DFT results

## monoclinic HfSnSe2Te2 (Pm, #6), (100) biaxial strain, ε = -1.2%
LDA results
density of electronic states g(E) within roughly 0.2 eV on either side of the Fermi level: 0.223 states/eV per atom

## Pb2YTaS6 (C2/m)
GGA-PBE results
average volume per atom: 25 Å3/atom

## cubic intermetallic MgYAuSn (F-43m, #216)
PET-OMat-S (machine-learned potential) results
min. optical phonon freq. at Γ (imag. as negative): 59.04 cm-1

## orthorhombic intermetallic AgCuCd (Imma, #74), +1.5% [001] uniaxial strain
GGA-PBEsol results
longest Ag bond length in the first coordination shell: 3.094 Å
average lateral strain: -0.623 %

## hexagonal aluminum indium gallium sulfide Al2InGaS6 (P-6m2, #187), with the lattice vectors of Sc2InGaS6
HSE results
calculated minimum direct band gap: 0.886 eV

## Co3NiFe4 (Im-3m), -3% uniaxial strain along [001]
MACE-MPA-0 (machine-learned potential) results
strain energy Es: 4.493 meV per atom
tension-positive uniaxial stress: -4.231 GPa

## orthorhombic BaSrTiPbO6 (Pmm2, #25), (001) biaxial strain, ε = +2.4%
r²SCAN results
strain energy Es: 13.33 meV per atom
average in-plane stress (tensile positive): 6.138 GPa

## CoAg (R-3m)
GGA-PBEsol results
total magnetic moment per atom: 0.8 Bohr magnetons per atom

## rhombohedral strontium subnitride (Sr2N) (R-3m, #166)
r²SCAN+D3(BJ) results
formation energy from the elements: -0.8 eV/atom

## Ru4GeSi3 (R3)
GW (G₀W₀@PBE) results
remark: doubtful: the step to a band edge, which was taken from another method's bands, may not hold here
calculated band-gap energy: 0.3 eV

## hexagonal SrSiN2 (P-6m2, #187)
r²SCAN+rVV10 results
density of electronic states g(E) within roughly 0.2 eV on either side of the Fermi level: 0.491 states/eV per atom
Fermi-surface average of vF: 5.024 10⁵ m/s

## orthorhombic lanthanum yttrium aluminum oxide LaYAl2O6 (Imm2, #44), (001) biaxial strain, ε = +1.5%
MACE-MPA-0 (machine-learned potential) results
average volume per atom: 11 Å3/atom

## hexagonal cobalt aluminum germanide Co4AlGe (P-6m2, #187)
PW91 results
calculated band-gap energy: 0.0 eV

## Mo3S4Se2, atomically thin sheet
GFN1-xTB (tight binding) results
electron band mass: 0.56 m₀

## orthorhombic intermetallic WMo (Cmmm, #65)
GGA-PBEsol results
D_calc: 14.97 g/cc
average nearest-neighbor distance: 2.721 Å
a-axis length: 3.139 Å
unit cell dimension b: 4.446 Å
lattice constant c: 4.448 Å
average distance from the W site to its 8 nearest neighbors: 2.721 Å

## tetragonal CaTiB4C4 (P4/m, #83)
PET-OMat-S (machine-learned potential) results
incompressibility: 162 GPa

## Cd2AlIn3O8 (R-3m), +3.6% biaxial strain in the (0001) plane, other dimensions held
GGA-PBE results
average in-plane stress (tensile positive): 9.667 GPa

## orthorhombic tantalum niobium carbide TaNbC2 (Pmm2, #25), with the lattice vectors of TaNbN2
GGA-PBEsol results
remark: without LO-TO splitting
highest Γ-point phonon frequency: 630 cm-1

## trigonal Sr3O2Se (P-3m1, #164)
AM05 results
hole effective mass (harmonic mean over directions): 0.604 m₀

## monoclinic RbH2PO3Te (Cm, #8), with the lattice vectors of KH2PO3Te
GGA-PBEsol results
average nearest-neighbor distance: 1.572 Å
average distance from the Rb site to its 4 nearest neighbors: 2.989 Å

## tetragonal PbHfO2S (P4/mmm, #123)
r²SCAN results
electron band mass: 0.19 m₀

## orthorhombic intermetallic ScHf2Nb (Pmm2, #25)
GGA-PBEsol results
calculated band-gap energy: 0.0 eV

## PbCdTe2 (I4/mcm)
GGA-PBE results
formation energy from the elements: -0.3 eV/atom

## tetragonal calcium lead tin fluoride Ca2PbSnF8 (P4mm, #99)
PBE+D3(BJ) results
average volume per atom: 15 Å3/atom